According to transition-state theory on HSE06-D3(BJ)//r²SCAN+rVV10, the reaction BuCCH → C6H9* + H* (by C-H scission; BuCCH = 1-hexyne) on amorphous Al2O3 with 7.2 OH per nm² (1.11 nm² cell, gas at 10 Pa) (remark: r2SCAN+rVV10 missed its lab check on sticking probabilities; a lower path may exist; includes a surface proton's move; one patch of a glass that a learned potential made; the slab has a lower form; with estimated vibrations) has a log10 of the rate constant of the reaction from the adsorbed state in s⁻¹ (250 °C) of -1.5.

According to transition-state theory on optB88-vdW//r²SCAN+rVV10, the reaction aniline → NHPh* + H* (by N-H scission) on bare Ru(10-10) slab (surface cell area 0.92 nm², p = 10 Pa) (remark: r2SCAN+rVV10 missed its lab check on sticking probabilities; its electronic state is in doubt; r2SCAN+rVV10's magnetism here may be an artefact; with estimated vibrations) has a log10 of the rate constant of the reaction from the adsorbed state in s⁻¹ (250 °C) of 5.5.

At the transition-state theory on optB88-vdW//r²SCAN+rVV10 level, the reaction [C11H19O2]* + HfCp(NMe2)3 → NMe2* + [C11H19O2]Hf(C5H5)(NMe2)2 (HfCp(NMe2)3 = (cyclopentadienyl)tris(dimethylamido)hafnium) at a full inhibitor layer of 2,2,6,6-tetramethyl-3,5-heptanedione (enol) (bound by Hthd + OH* → C11H19O2* + H2O; 1.4 per nm²) on amorphous SiO2 with 4.1 OH per nm² (1.45 nm² cell, gas at 10 Pa) (remark: not checked against measurements; from a constrained structure, not a true saddle; one patch of a glass that a learned potential made; the reference layer relaxed to a lower form; the slab has a lower form; with estimated vibrations) shows a log10 of the rate constant of the reaction from the adsorbed state in s⁻¹ (250 °C) of -32.0.

According to transition-state theory on rev-vdW-DF2//r²SCAN+rVV10, the reaction Mo(NtBu)2(NMe2)2 → Mo(NtBu)(NMe2)2* + NtBu* (Mo(NtBu)2(NMe2)2 = bis(tert-butylimido)bis(dimethylamido)molybdenum) at a full inhibitor layer of acetylacetone (enol) (bound by Hacac → C5H7O2* + ½ H2; 2.7 per nm²), less one molecule per cell, on bare W(110) (1.48 nm² cell, gas at 10 Pa) (remark: not checked against measurements; the inhibitors move aside, over an unknown barrier; with estimated vibrations) has a log10 of the rate constant of the reaction from the adsorbed state in s⁻¹ (250 °C) of -1.5.